Cu [Fm-3m], under a constant hydrostatic tension of 2 GPa, in tension along [100], other stresses relaxed, stress and strain counted from the hydrostatic state
functional: r2SCAN meta-GGA
true tensile stress (at 1% tensile strain): 0.83 GPa
true tensile stress (at 2.5% tensile strain): 2.19 GPa
true tensile stress (at 5% tensile strain): 4.71 GPa
true tensile stress (at 7.5% tensile strain): 7.37 GPa
true tensile stress (at 10% tensile strain): 10.0 GPa

Ir [Fm-3m], in uniaxial strain normal to (111), lateral lattice held
functional: GGA-PBEsol
remark: past the first instability in r2SCAN
true tensile stress (at 9% tensile strain): 45.3 GPa
true tensile stress (at 12% tensile strain): 52.0 GPa
true tensile stress (at 15% tensile strain): 55.0 GPa
true tensile stress (at 18% tensile strain): 55.6 GPa
true tensile stress (at 21% tensile strain): 54.9 GPa
true tensile stress (at 24% tensile strain): 53.1 GPa

Si [Fd-3m], ordered alloy with aluminum at a site fraction x = 1/16 on the silicon sublattice, neutral Si15Al cell of symmetry F-43m, in tension along [111], other stresses relaxed
functional: GGA-PBEsol
true tensile stress (at 15% tensile strain): 18.0 GPa
true tensile stress (at 17.5% tensile strain): 19.0 GPa
true tensile stress (at 20% tensile strain): 19.1 GPa
true tensile stress (at 22.5% tensile strain): 18.4 GPa

Al1 N1 [P63mc], ordered alloy with boron at a site fraction x = 1/4 on the aluminum sublattice, wurtzite structure, neutral Al3BN4 cell of symmetry P3m1, B fills whole (0001) planes, in tension along [0001], other stresses relaxed
functional: r2SCAN meta-GGA
true tensile stress (at 1% tensile strain): 4.71 GPa
true tensile stress (at 2.5% tensile strain): 11.8 GPa
true tensile stress (at 5% tensile strain): 23.3 GPa
true tensile stress (at 7.5% tensile strain): 33.8 GPa
true tensile stress (at 10% tensile strain): 42.5 GPa
true tensile stress (at 12.5% tensile strain): 48.6 GPa

As1 Ga1 [F-43m], ordered alloy with silicon at a site fraction x = 1/8 on the arsenic sublattice, neutral Ga8As7Si cell of symmetry F-43m, in tension along [111], other stresses relaxed
functional: RPBE
true tensile stress (at 1% tensile strain): 0.95 GPa
true tensile stress (at 2.5% tensile strain): 2.34 GPa
true tensile stress (at 5% tensile strain): 4.57 GPa
true tensile stress (at 7.5% tensile strain): 6.57 GPa
true tensile stress (at 10% tensile strain): 8.26 GPa
true tensile stress (at 12.5% tensile strain): 9.48 GPa

Co1 Si2 [Fm-3m], fluorite-type structure, in tension along [210], other stresses relaxed
functional: RPBE
remark: past the first instability in r2SCAN
true tensile stress (at 12.5% tensile strain): 15.1 GPa
true tensile stress (at 15% tensile strain): 17.4 GPa
true tensile stress (at 17.5% tensile strain): 19.4 GPa
true tensile stress (at 20% tensile strain): 21.6 GPa
true tensile stress (at 22.5% tensile strain): 23.6 GPa
true tensile stress (at 25% tensile strain): 25.3 GPa

Ga1 N1 [P63mc], ordered alloy with indium at a site fraction x = 1/4 on the gallium sublattice, wurtzite structure, neutral Ga3InN4 cell of symmetry P3m1, In fills whole (0001) planes, in tension along [0001], other stresses relaxed
functional: RPBE
true tensile stress (at 1% tensile strain): 2.74 GPa
true tensile stress (at 2.5% tensile strain): 6.75 GPa
true tensile stress (at 5% tensile strain): 13.0 GPa
true tensile stress (at 7.5% tensile strain): 18.4 GPa
true tensile stress (at 10% tensile strain): 22.4 GPa
true tensile stress (at 12.5% tensile strain): 24.2 GPa

Ge [Fd-3m], in tension along [111], other stresses relaxed
functional: r2SCAN meta-GGA
true tensile stress (at 15% tensile strain): 14.2 GPa
true tensile stress (at 17.5% tensile strain): 14.5 GPa
true tensile stress (at 20% tensile strain): 14.2 GPa
true tensile stress (at 22.5% tensile strain): 12.9 GPa

Ta [Im-3m], in tension along [111], other stresses relaxed
functional: r2SCAN meta-GGA
remark: the structure may change to another form before the highest stress; past the first instability in r2SCAN
true tensile stress (at 22.5% tensile strain): 23.9 GPa
true tensile stress (at 25% tensile strain): 25.7 GPa
true tensile stress (at 27.5% tensile strain): 27.3 GPa
true tensile stress (at 30% tensile strain): 28.7 GPa
true tensile stress (at 32.5% tensile strain): 29.6 GPa
true tensile stress (at 35% tensile strain): 30.1 GPa

Li1 Nb1 O3 [R3c], LiNbO3-type structure, in tension along [2-1-10], other stresses relaxed
functional: RPBE
true tensile stress (at 5.9% tensile strain): 4.94 GPa
true tensile stress (at 6.2% tensile strain): 4.96 GPa
true tensile stress (at 6.9% tensile strain): 4.77 GPa
true tensile stress (at 7.5% tensile strain): 4.57 GPa

Ga2 O3 [C2/m], β-gallia-type structure, axes b < c < a, β = 104°, in uniaxial strain normal to (001), lateral lattice held
functional: GGA-PBEsol
true tensile stress (at 1.2% tensile strain): 3.81 GPa
true tensile stress (at 3% tensile strain): 9.28 GPa
true tensile stress (at 6% tensile strain): 17.5 GPa
true tensile stress (at 9% tensile strain): 24.4 GPa

W [Im-3m], in uniaxial strain normal to (111), lateral lattice held
functional: GGA-PBEsol
true tensile stress (at 18% tensile strain): 46.8 GPa
true tensile stress (at 21% tensile strain): 49.6 GPa
true tensile stress (at 24% tensile strain): 51.6 GPa
true tensile stress (at 27% tensile strain): 52.9 GPa
true tensile stress (at 30% tensile strain): 53.7 GPa
true tensile stress (at 33% tensile strain): 53.6 GPa

O2 Si1 [P3121], α-quartz structure, in tension along [2-1-13], other stresses relaxed
functional: r2SCAN meta-GGA
remark: the indices depend on the axes' setting, which may be turned 180° about c from the usual one
true tensile stress (at 31.2% tensile strain): 50.4 GPa
true tensile stress (at 31.9% tensile strain): 51.0 GPa

In1 P1 [F-43m], in tension along [221], other stresses relaxed
functional: GGA-PBEsol
true tensile stress (at 15% tensile strain): 10.8 GPa
true tensile stress (at 17.5% tensile strain): 11.5 GPa
true tensile stress (at 20% tensile strain): 11.8 GPa
true tensile stress (at 20.6% tensile strain): 11.8 GPa
true tensile stress (at 21.2% tensile strain): 11.7 GPa
true tensile stress (at 21.9% tensile strain): 11.5 GPa

Ni [Fm-3m], in tension along [110], other stresses relaxed
functional: r2SCAN meta-GGA
true tensile stress (at 10% tensile strain): 11.3 GPa
true tensile stress (at 12.5% tensile strain): 9.96 GPa

Al1 Ru1 [Pm-3m], in uniaxial strain normal to (111), lateral lattice held
functional: r2SCAN meta-GGA
remark: run without spin, though a magnetic state lies lower at the highest stress
true tensile stress (at 1.2% tensile strain): 4.56 GPa
true tensile stress (at 3% tensile strain): 10.5 GPa
true tensile stress (at 6% tensile strain): 18.4 GPa
true tensile stress (at 9% tensile strain): 24.1 GPa
true tensile stress (at 12% tensile strain): 28.2 GPa
true tensile stress (at 15% tensile strain): 30.9 GPa